Computed values

crystal	symmetry	theory	result
LiAgTcBr6	P-31c	r2SCAN+rVV10	calculated minimum vertical gap between the valence and conduction bands 1.34 eV
Sc3Ni4B4C3	I4/mmm	r2SCAN meta-GGA	N(EF) 0.20 per eV per atom
CaMo6Se4S4	P1	r2SCAN meta-GGA	resistivity–mean free path product along the worst axis 221 ×10⁻¹⁶ Ω m²
Tl3Zn2PdF9	P-3m1	r2SCAN meta-GGA	valence-band hole effective mass within the ab plane 1.6 mₑ; hole effective mass along c 2.0 mₑ
SrPdPuS3	P2_1/m	r2SCAN meta-GGA	DOS at EF with SOC 0.55 per eV per atom
Co3Cu2Al8	Cmmm	r2SCAN meta-GGA	closest Co–Al contact distance 2.40 angstrom; closest Cu–Al contact distance 2.44 angstrom
Y3Ag2In	P4/mmm	r2SCAN meta-GGA	B0 69 GPa
NaBaEuSi3O9	P2_12_12_1	r2SCAN meta-GGA	Si 3p orbital occupancy per atom 0.9; occupied Si 3p band center relative to the valence band maximum -4.48 eV; O 2p orbital occupancy per atom 5.1; occupied O 2p band center relative to the valence band maximum -2.69 eV
Pd6PtAu5	Cmmm	r2SCAN meta-GGA	N(EF) 0.84 per eV per atom
YInTeS	R3m	r2SCAN+rVV10	principal EFG component Vzz at the Y site 3.61 ×10²¹ V/m²; electric field gradient asymmetry η at the yttrium nucleus 0.00; principal EFG component Vzz at the In site -4.21 ×10²¹ V/m²; electric field gradient asymmetry η at the indium nucleus 0.00; size of the In NMR quadrupolar coupling CQ 78.6 MHz; highest In NQR frequency 13.1 MHz
Ba2Sr3CaS6	C2/m	HSE06 hybrid DFT	calculated minimum vertical gap between the valence and conduction bands 3.62 eV; calculated band gap in the presence of spin-orbit coupling 3.25 eV
NaTl4F12	I4/mmm	r2SCAN meta-GGA	magnetization M 0.00 Bohr magnetons per atom
KMnBrCl2	P4/mmm	r2SCAN+U+rVV10	principal EFG component Vzz at the Cl site 9.98 ×10²¹ V/m²; electric field gradient asymmetry η at the chlorine nucleus 0.09; size of the Cl NMR quadrupolar coupling CQ 19.7 MHz; highest Cl NQR frequency 9.87 MHz
La3Ni2Al3	Cmcm	r2SCAN meta-GGA	average volume per atom 22.6 Å3/atom
DyBCO (DyBCO)	-	r2SCAN meta-GGA	average volume per atom 13.2 Å3/atom
Ti3Au4Al2	P-3m1	r2SCAN meta-GGA	Im ε_inter at ħω = 3 eV 17; Im ε_inter at ħω = 5 eV 9.9
C11H12N2O3S	P-1	r2SCAN+rVV10 shifted to the HSE06 gap	optical absorption edge at 1 μm⁻¹ (direct transitions only) 3.99 eV; calculated absorption onset energy minus bandgap 0.03 eV; optical absorption edge at 10 μm⁻¹ (direct transitions only) 4.33 eV; absorption coefficient at 589 nm from direct transitions 0.00 per μm; ideal solar conversion efficiency of a 0.5 micron thick PV cell without phonon-assisted absorption 0.0 %
Nb2Pd9In	P4/mmm	r2SCAN meta-GGA	G-modulus 74.1 GPa; elastic modulus (E) 197 GPa; transverse contraction ratio 0.33; volumetric mass density 11.2 g/cm3; bulk modulus 189 GPa; Ranganathan–Ostoja-Starzewski anisotropy index 0.28
NiSiO3	C2/c	r2SCAN+U	B0 125 GPa
ZnMn2F6	P42/mnm	r2SCAN+U shifted to the HSE06 gap	optical absorption edge at 1 μm⁻¹ (direct transitions only) 5.42 eV; calculated absorption onset energy minus bandgap 0.85 eV; optical absorption edge at 10 μm⁻¹ (direct transitions only) 7.04 eV; absorption coefficient at 589 nm from direct transitions 0.00 per μm; ideal solar conversion efficiency of a 0.5 micron thick PV cell without phonon-assisted absorption 0.0 %
Fr2ZnBr4	P2_1/m	r2SCAN+rVV10	average volume per atom 38.3 Å3/atom
ullmannite-type IrSbSe	P213	r2SCAN meta-GGA	average volume per atom 20.1 Å3/atom
C11H7NO6	P-1	r2SCAN+rVV10	m*h (5° off [1−10]) 2.6 mₑ; m*h (11° off [110]) 5.1 mₑ; effective hole mass along a direction tilted 5° from the normal to the a–b plane 32 mₑ
C40H34N4	P-1	HSE06 hybrid DFT	calculated minimum vertical gap between the valence and conduction bands 1.84 eV; calculated band gap in the presence of spin-orbit coupling 1.84 eV